With r2SCAN+rVV10, we obtain for a surface Ti atom (bonded to 5 N, and to C of the adsorbate; 0.1 Å above the adsorbate-free surface's top heavy atom) beside intact adsorbed pyridine on clean TiN(100) surface (adsorbed at an areal density of 0.86/nm²) a min. Ti-N bond distance of 2.10 Å, a longest Ti–N bond of 2.20 Å and a length of the Ti-C bond to the adsorbed species of 2.26 Å.